Calculated properties

harmonic transition-state theory on rev-vdW-DF2 predicts that the reaction Al(CH3)3* → Al(CH3)2* + CH3* on Al-terminated θ-CuAl2(001) precovered with 15.7 Al per nm² (1.46 nm² surface supercell) (remark: this method missed its lab check on clean surfaces' barriers; the surface itself rearranges) has a log10 of the reverse rate coefficient in s⁻¹ per surface site at 300 °C, for unit coverages of the reacting species of 8.4 and a log10 of the reactive uptake coefficient per gas-surface collision at T = 300 °C of 0.0.

harmonic transition-state theory on r2SCAN+rVV10//rev-vdW-DF2 predicts that the reaction Al(N(CH3)2)3* + Ti(CH3)Cl3* → Al(N(CH3)2)3Cl* + Ti(CH3)Cl2* on Al-terminated γ-TiAl(110) (remark: the same calculation in rev-vdW-DF2 missed its lab check on barriers; the energy of spin polarization is rev-vdW-DF2's; the slab's lower magnetic state isn't used) has a log10 of the reverse rate coefficient in s⁻¹ per surface site at 300 °C, for unit coverages of the reacting species of 6.4.

harmonic transition-state theory on RPBE//rev-vdW-DF2 predicts that Mo(HBr)(NH)* dissociation to Mo(NH)* + HBr* on β-Mo2N(001) (Mo/N termination) (remark: the program warned about an electronic state) has a log10 of the reverse rate coefficient in s⁻¹ per surface site at 300 °C, for unit coverages of the reacting species of 9.9.

harmonic transition-state theory on r2SCAN+rVV10//rev-vdW-DF2 predicts that *O3 → *O2 + *O over Ir(211) (remark: the same calculation in rev-vdW-DF2 missed its lab check on barriers; it probably has a faster way to split; no saddle, as the path falls straight to the products) has a log10 of the reverse rate coefficient in s⁻¹ per surface site at 300 °C, for unit coverages of the reacting species of -13.5 and a log10 of the reactive uptake coefficient per gas-surface collision at T = 300 °C of 0.0.

harmonic transition-state theory on optB88-vdW//rev-vdW-DF2 predicts that the elementary step SiH4* → SiH3* + H* on F-covered Mo(110) with 10.7 preadsorbed F atoms per nm² (1.12 nm² surface supercell) (remark: the same calculation in rev-vdW-DF2 missed its lab check on clean surfaces' barriers; the layer rearranges into a higher form than its reference, and a lower one may exist; an adsorbed state may be short-lived; the layer has a lower arrangement that the search missed) has a log10 of the reverse rate coefficient in s⁻¹ per surface site at 300 °C, for unit coverages of the reacting species of 4.6.

harmonic transition-state theory on optB88-vdW//rev-vdW-DF2 predicts that SiF2I_ad → SiF2_ad + I_ad on TiSi2(021) (C49 phase, Si termination, axes b > c > a) (remark: the same calculation in rev-vdW-DF2 missed its lab check on barriers; the surface itself rearranges; an earlier saddle may be higher) has a log10 of the reverse rate coefficient in s⁻¹ per surface site at 300 °C, for unit coverages of the reacting species of 5.8.

harmonic transition-state theory on optB88-vdW//rev-vdW-DF2 gives the NH3 + F → NH2 + HF reaction with all species adsorbed on Rh(111) (remark: the same calculation in rev-vdW-DF2 missed its lab check on barriers) a log10 of the reverse rate coefficient in s⁻¹ per surface site at 300 °C, for unit coverages of the reacting species of 8.8.

harmonic transition-state theory on RPBE//rev-vdW-DF2 gives SiF3CH3(ads) → CH3(ads) + SiF3(ads) on CoSi2(111) with Si termination a log10 of the reverse rate coefficient in s⁻¹ per surface site at 300 °C, for unit coverages of the reacting species of -9.7 and a log10 of the reactive uptake coefficient per gas-surface collision at T = 300 °C of -26.3.

harmonic transition-state theory on RPBE//rev-vdW-DF2 predicts that the reaction H2O* + O* → 2 OH* on Ru(0001) precovered with 11.8 O per nm² (1.02 nm² cell) has a log10 of the reverse rate coefficient in s⁻¹ per surface site at 300 °C, for unit coverages of the reacting species of 7.9.

harmonic transition-state theory on optB88-vdW//rev-vdW-DF2 gives CHCHCHCC(ads) → C2H2(ads) + CHCC(ads) on NbSi2(10-12) with Si termination (remark: the same calculation in rev-vdW-DF2 missed its lab check on barriers; the surface itself rearranges; the barrier may be far too high, as the path may not begin at the reactant's lowest pose) a log10 of the reverse rate coefficient in s⁻¹ per surface site at 300 °C, for unit coverages of the reacting species of 0.1.

harmonic transition-state theory on RPBE//rev-vdW-DF2 predicts that the reaction Al(EtCp)(CH3)2* → Al(EtCp)(CH3)* + CH3* on Al/Ni-terminated NiAl(110) has a log10 of the reverse rate coefficient in s⁻¹ per surface site at 300 °C, for unit coverages of the reacting species of 8.9 and a log10 of the reactive uptake coefficient per gas-surface collision at T = 300 °C of -13.9.

harmonic transition-state theory on r2SCAN+rVV10//rev-vdW-DF2 gives the reaction SiHI3* → SiHI2* + I* on Si-terminated IrSi(011) (axes b < a < c) (remark: the same calculation in rev-vdW-DF2 missed its lab check on barriers; it probably has a faster way to split; a reactant or product has no intact minimum) a log10 of the reverse rate coefficient in s⁻¹ per surface site at 300 °C, for unit coverages of the reacting species of -9.5.

harmonic transition-state theory on RPBE//rev-vdW-DF2 predicts that F loss from PF3* to give PF2* and F* on the Si-terminated (10-11) facet of hexagonal-phase MoSi2 (remark: the surface itself rearranges) has a log10 of the reverse rate coefficient in s⁻¹ per surface site at 300 °C, for unit coverages of the reacting species of 1.7.

harmonic transition-state theory on RPBE//rev-vdW-DF2 gives the reaction Ni(iPr-dad)2* → Ni(CH3CH(CH3)NCHCHNC(CH3)CH3)(iPr-dad)* + H* on Ni/Si-terminated NiSi(111) (iPr-dad: 1,4-diisopropyl-1,4-diazabutadiene) a log10 of the reverse rate coefficient in s⁻¹ per surface site at 300 °C, for unit coverages of the reacting species of -8.7 and a log10 of the reactive uptake coefficient per gas-surface collision at T = 300 °C of -15.7.

harmonic transition-state theory on RPBE//rev-vdW-DF2 predicts that the ligand dissociation step Al(C2H5)(acac)(ad) → Al(C2H5)(ad) + acac(ad) on the Al/Co-terminated (110) face of CoAl (acac: acetylacetonate) (remark: the saddle has no imaginary mode on a rigid slab; DFT didn't follow the whole path) has a log10 of the reverse rate coefficient in s⁻¹ per surface site at 300 °C, for unit coverages of the reacting species of 8.5.

harmonic transition-state theory on r2SCAN+rVV10//rev-vdW-DF2 predicts that the reaction Al(CH3)3* + CuCl* → Al(CH3)3Cl* + Cu* on Cu(111) (remark: the same calculation in rev-vdW-DF2 missed its lab check on barriers; the path may rise further; a lower minimum than the products' lies just after the saddle; only an estimate, as no saddle converged) has a log10 of the reverse rate coefficient in s⁻¹ per surface site at 300 °C, for unit coverages of the reacting species of 13.1.

harmonic transition-state theory on RPBE//rev-vdW-DF2 gives the reaction HCN* → CH* + N* on Si-terminated TaSi2(10-12) (remark: the surface itself rearranges) a log10 of the reverse rate coefficient in s⁻¹ per surface site at 300 °C, for unit coverages of the reacting species of -2.6.

harmonic transition-state theory on RPBE//rev-vdW-DF2 predicts that NH3* + Br* → NH2* + HBr* on Al-terminated Al3Ti(110) (remark: a lower path, on which other bonds change too, may exist) has a log10 of the reverse rate coefficient in s⁻¹ per surface site at 300 °C, for unit coverages of the reacting species of 8.6.

harmonic transition-state theory on optB88-vdW//rev-vdW-DF2 predicts that HCO* -> CH* + O* on PtSi(011) with Si termination, in the b < a < c setting (remark: the same calculation in rev-vdW-DF2 missed its lab check on barriers; the surface itself rearranges) has a log10 of the reverse rate coefficient in s⁻¹ per surface site at 300 °C, for unit coverages of the reacting species of 3.1.

harmonic transition-state theory on RPBE//rev-vdW-DF2 predicts that decomposition of adsorbed Al(C2H5)3F to adsorbed Al(C2H5)2F and adsorbed C2H5 on Al/Rh-terminated RhAl(110) has a log10 of the reverse rate coefficient in s⁻¹ per surface site at 300 °C, for unit coverages of the reacting species of 3.9.